Within PBE, RuNi3Si8 [C2/m] is found to have an average nearest-neighbor distance at the 8-coordinate Ni site of 2.363 angstrom.
monoclinic NiMn3Te4 [#12] was studied in PBE, where its average nearest-neighbor distance at the 8-coordinate Ni site equals 2.801 angstrom.